{"formula": "tetragonal Co₄PSi₃Y₂", "sg": "P4mm, tetragonal", "xc": "HSE06", "magnetic moment [μB per atom]": 0.14}
{"formula": "cubic TaCo₄Cu intermetallic", "sg": "F4̄3m, cubic", "xc": "LDA", "remark": "doubtful", "magnetic moment [μB per atom]": 0.44}
{"formula": "trigonal NbSe₄Te₂V₂", "sg": "P3m1, trigonal", "case": "antiferromagnetic order between adjacent (112̄0) planes", "xc": "rev-vdW-DF2", "magnetic moment [μB per atom]": 0.00}
{"formula": "trigonal plutonium(III) oxysulfide (Pu₂O₂S)", "sg": "P3̄m1, trigonal", "case": "+2.4% strain along [0001], no Poisson relaxation", "xc": "PBEsol", "magnetic moment [μB per atom]": 2.00}